DFT results

crystal; symmetry; theory; result; observed
Zn4SiS6; Cc; r2SCAN meta-GGA; "conduction-band effective mass at 9° from [10−1] 0.27 mₑ; conduction-band effective mass normal to that direction 0.29 mₑ"; -
RbLiY2Se4; Cmcm; r²SCAN+rVV10; "electron effective mass along a 0.28 mₑ; electron effective mass m_e* along the b direction 0.77 mₑ; effective electron mass in the c direction 1.8 mₑ"; -
BeBr4Cd; P-42c, No. 112; r²SCAN+rVV10; "electron effective mass in the ab plane 0.34 mₑ; effective electron mass in the c direction 0.32 mₑ"; -
CsTiSe3; P-1; r²SCAN+rVV10; "electron effective mass at 6° from the a axis 0.73 mₑ; effective mass of electrons at an angle of 12° to the normal of the ab plane 1.5 mₑ"; -
rhombohedral Al4C3; R-3m; r2SCAN meta-GGA; "electron effective mass in the ab plane 0.28 mₑ; effective electron mass in the c direction 1.1 mₑ"; -
Ge2SeSnTe2; Cmc21, No. 36; r²SCAN+rVV10; "electron effective mass m_e* along the b direction 0.34 mₑ; electron effective mass along a 0.39 mₑ; effective electron mass in the c direction 2.2 mₑ"; -
Ca2Mg(PO4)2·2H2O; P-1, No. 2; r2SCAN meta-GGA; "conduction-band effective mass at 10° from [110] 0.47 mₑ; effective mass of electrons at an angle of 10° to the normal of the ab plane 0.48 mₑ; conduction-band effective mass at 5° from [1−10] 0.55 mₑ"; -
Bi2GeO5; C2/c, No. 15; r2SCAN meta-GGA; "electron effective mass m_e* along the b direction 0.62 mₑ; effective mass of electrons at an angle of 4° to the normal of the ab plane 0.87 mₑ; electron effective mass at 4° from the a axis 0.98 mₑ"; -
delta1-LiO4PZn; -; r2SCAN meta-GGA; "electron effective mass m_e* along the b direction 0.54 mₑ; effective electron mass in the c direction 0.54 mₑ; electron effective mass along a 0.54 mₑ"; -
CrCs2O12Pu3; R-3m, No. 166; r2SCAN meta-GGA; "electron effective mass in the ab plane 3.4 mₑ; effective electron mass in the c direction 4.0 mₑ"; -
RbSe2Tb; R-3m, No. 166; r²SCAN+rVV10; "electron effective mass in the ab plane 0.45 mₑ; effective electron mass in the c direction 0.68 mₑ"; -
Li2BeSiTe4; I-4; r²SCAN+rVV10; "electron effective mass in the ab plane 0.72 mₑ; effective electron mass in the c direction 0.48 mₑ"; -
CaF6HgTl2; P-1, No. 2; r2SCAN meta-GGA; "m_e* along [01−1] 0.49 mₑ; m_e* along [111] 1.0 mₑ; electron eff. mass (18° off the (100) normal) 1.1 mₑ"; -
Cl7Ga3Zr; Cm, No. 8; r²SCAN+rVV10; "electron effective mass m_e* along the b direction 2.0 mₑ; electron effective mass along a 5.0 mₑ; electron effective mass perpendicular to the ab plane 15 mₑ"; -
AgBr8K3Tl3; C2/m, No. 12; r²SCAN+rVV10; "electron effective mass m_e* along the b direction 9.1 mₑ; electron effective mass perpendicular to the ab plane 25 mₑ; electron effective mass along a 41 mₑ"; -
KFeCrF6; C2/c; r²SCAN+U; "electron effective mass along a 18 mₑ; electron effective mass m_e* along the b direction 28 mₑ"; -
AgBa4F10; R-3m, No. 166; r2SCAN meta-GGA; electron effective mass in the ab plane 1.1 mₑ; -
Fe2O9Sr3Te; P-3m1, No. 164; r²SCAN+U; "electron effective mass in the ab plane 2.1 mₑ; effective electron mass in the c direction 8.1 mₑ"; -
ZnS; P3m1; r2SCAN meta-GGA; "electron effective mass in the ab plane 0.21 mₑ; effective electron mass in the c direction 0.23 mₑ"; ZnS (wurtzite, P63mc): electron mass 0.28 m_e (in the basal plane), electron mass 0.28 m_e (along c)
4H-BaMnO3; P63/mmc, No. 194; r²SCAN+U; "electron effective mass in the ab plane 3.4 mₑ; effective electron mass in the c direction 1.3 mₑ"; -
AlBrCl4Pb; C2/m, No. 12; r²SCAN+rVV10; "electron effective mass m_e* along the b direction 0.27 mₑ; conduction-band effective mass at 9° from [101] 7.5 mₑ"; -
Ac2BiH3; C2/m, No. 12; r2SCAN meta-GGA; "electron effective mass along a direction 11° from [001] 0.32 mₑ; electron eff. mass (11° off the (100) normal) 0.63 mₑ; electron effective mass m_e* along the b direction 0.64 mₑ"; -
Ba2ScTaS6; R-3m; r2SCAN meta-GGA; "electron effective mass in the ab plane 0.35 mₑ; effective electron mass in the c direction 0.28 mₑ"; -
Br4GaKRb2; P2/m, No. 10; r²SCAN+rVV10; "electron effective mass m_e* along the b direction 0.38 mₑ; conduction-band effective mass at 14° from [101] 0.72 mₑ; conduction-band effective mass at 14° from [10−1] 2.5 mₑ"; -